With PBEsol ΔSCF on r2SCAN+rVV10 geometries, we obtain for an N atom (bonded to N, and to N of the surface) of intact adsorbed N2O on pristine AlN (10-10) facet (adsorption density 1.08 nm⁻²) (remark: not checked against measurements) a N 1s core-level shift with respect to N bound to another N in gaseous N2O of -3.49 eV.
Calculations on gaseous InMe(OSiH3) (name: methyl(siloxo)indium) with G0W0@ωB97X-D3(BJ)//ωB97X-D3(BJ) (remark: not checked against measurements) yield a vertical ionization energy from occupied level 13 (counted from the HOMO, degenerate levels as one) of 22.2 eV, a vertical ionization energy from occupied level 14 (counted from the HOMO, degenerate levels as one) of 24.5 eV, a vertical ionization energy from occupied level 15 (counted from the HOMO, degenerate levels as one) of 24.8 eV, a vertical ionization energy from occupied level 16 (counted from the HOMO, degenerate levels as one) of 24.9 eV and a vertical ionization energy from occupied level 17 (counted from the HOMO, degenerate levels as one) of 28.8 eV.
With optB86b-vdW on r2SCAN geometries, we obtain for an interstitial germanium atom (Ge_i) in titanium carbide in Fm-3m (remark: not checked against measurements; it pushes an atom of C off its site) an E_sol(Ge) vs. bulk Ge of 6.05 eV.
Calculations on the gas-phase protolysis Sn(NH2)3Cl + NH3 → Sn(NH2)4 + HCl with ωB97X-D3(BJ) yield a length of the newly formed Sn–N bond in the first product of 2.01 Å, a Mayer bond index for the Sn-N bond formed in the first product of 0.99, a charge on Sn in the first product from Hirshfeld population analysis of 0.68 e, a H-Cl distance (new bond, second product) of 1.28 Å and a Mayer's bond order for the new hydrogen-chlorine bond in the second-listed product of 0.99.
With rev-vdW-DF2, we obtain for a single Mo adatom on bare C54-TiSi2(001) (remark: the same calculation in r2SCAN+rVV10 missed its lab check on metal adatoms; the adatom is metastable, as it's lower once it enters or rearranges the surface; the thin slab distorts; the surface is metastable, as it has a lower form) an adatom adsorption energy E_ads (gas-phase atom as zero, negative if bound) of -4.812 eV.
Calculations on SiH3SiH(a) → SiH3(a) + SiH(a), CoSi2(110), Co/Si termination with optB88-vdW//rev-vdW-DF2 (remark: not checked against measurements) yield a reaction energy for separately adsorbed reactants and products of -0.13 eV.
With r²SCAN, we obtain for an O atom (of a hydroxyl; neighbours Zn at 2.03 Å (which has 4 O), Ga at 2.04 Å (5 O), Zn at 2.15 Å (4 O); H at 0.970 Å; 0.97 Å from the defect) at interstitial H (charge -1; as a hydroxyl; nearest metals Ga at 2.4 Å, Zn at 2.4 Å, Zn at 2.5 Å, Ga at 3.0 Å and Ga at 3.4 Å) in a-GaZnO (Ga:Zn = 2:1) (remark: not checked against measurements; a learned potential made the glass; metals trap two of the electrons; includes a lasting rearrangement of the glass; without the cell's charged background, about 0.2 eV higher per unit of positive charge; with the core hole its sign may differ) an initial-state oxygen 1s core-electron binding energy minus its mean value in the film without defects of 1.31 eV and an initial-state ΔBE(O 1s) vs. the same atom without the defect of 2.08 eV.
With RPBE on r2SCAN geometries, we obtain for an interstitial germanium atom (Ge_i) in zirconium diboride in P6/mmm (remark: not checked against measurements; may not be converged with the cell's size; it pushes an atom of B off its site) an E_sol(Ge) vs. bulk Ge of 8.43 eV.
Calculations on the reaction Ba* + 2 F* + 2 CH4(g) → Ba vacancy + Ba(CH3)2(g) + 2 HF(g) at a top Ba atom (originally bonded to 7 F) on BaF2(111) (1.48 nm² cell) with r2SCAN+rVV10 (remark: this method missed its lab check on which materials etch) yield an overall reaction energy, normalized per atom removed of 11.81 eV.
With r²SCAN, we obtain for a hydrogen–vacancy defect pair (H_i–V_C) in 4H-silicon carbide (quasi-cubic C site, spin moment 1 μB in charge state 0 and 0 μB in charge state -1) (remark: such barriers missed their lab check, and real ones can be far lower) a classical barrier for electron capture at charge state 0 (configuration-coordinate diagram) of 0.00 eV, a Marcus-theory energy barrier to electron capture, initial charge 0 of 0.00 eV and an activation barrier for capture of a hole at charge -1, Marcus model of 1.84 eV.
With r2SCAN+rVV10, we obtain for the reaction La-O + CH3OH → La-OCH3 + H-O of one molecule with one La-O bond in a-LaAlO3 (representative La–O bond of 2.64 Å, attacked La 7-coordinated by O, leaving O bonded to 2 Al and 1 La at 92° and 113° to the bond, transition state) (remark: a learned potential made the glass; other bonds change too; the attacked bond doesn't fully break) a distance of the departing oxygen atom from the attacked lanthanum atom of 3.23 Å, a d(La–O) between the attacked atom and the O from the molecule of 2.37 Å, an O(molecule)–H(transferred) distance of 1.73 Å and an O(leaving)–H(transferred) distance of 0.98 Å.
Calculations on the gas-phase oxidative addition RhCl(PF3) + H2S → RhH(SH)Cl(PF3) with CCSD(T)//ωB97X-D3(BJ) (remark: the same calculation in ωB97M-V missed its lab check on transition metals' reaction enthalpies) yield a ΔH_rxn at 298 K of -130.6 kJ/mol.
Calculations on wurtzite ZnO doped with Y (4.17% of cation sites), charge-compensated by cation vacancies (2.08% of cation sites) (zero stress, one Zn45Y2O48 special quasirandom structure (SQS)) with GGA-PBEsol (remark: not checked against measurements) yield a c-axis longitudinal speed of sound under open-circuit conditions of 6.23 km s⁻¹.
With r2SCAN+rVV10, we obtain for the reaction Si-O + CH3OH → Si-OCH3 + H-O of one molecule with one Si-O bond in borophosphosilicate glass with a 3:2:14 molar ratio of boron to phosphorus to silicon (model composition Si28B6P4O75) (at one 1.66 Å bond picked for a low transition state, with the attacked Si bonded to 4 O, and the leaving O to 1 P and 1 Si at an angle of 123° to the bond, in the product) (remark: the glass is a bond-switching model; other bonds change too) a distance of the departing oxygen atom from the attacked silicon atom of 3.08 Å, a d(Si–O) between the attacked atom and the O from the molecule of 1.63 Å, an O(molecule)–H(transferred) distance of 1.50 Å and an O(leaving)–H(transferred) distance of 1.02 Å.
Calculations on the reaction Hf(N(CH3)2)Cp(NH)* → Hf(HN(CH3)2)CpN* on Hf/N-terminated HfN(100) with harmonic transition-state theory on RPBE//rev-vdW-DF2 yield a log10 of the rate constant of the forward reaction in s⁻¹ at 200 °C of -11.3, a log10 of the rate constant of the forward reaction in s⁻¹ at 300 °C of -6.9, a log10 of the rate constant of the forward reaction in s⁻¹ at 400 °C of -3.9 and a log₁₀ of the backward rate constant k_b (s⁻¹) at 300 °C of 8.2.
With HSE06 ΔSCF on r2SCAN+rVV10 geometries, we obtain for a surface Zr atom (bonded to 6 O, and to Cl of the adsorbate; 1.4 Å below the adsorbate-free surface's top heavy atom) beside intact adsorbed SiH2Cl2 on clean monoclinic ZrO2(-111) surface (adsorption density 0.75 nm⁻²) (remark: its lab check passed, but had no case like this; at best metastable, as a reacted form is lower; less sure for a transition metal in a compound) a ΔE_B(Zr 3d5/2) relative to the substrate line of 0.12 eV.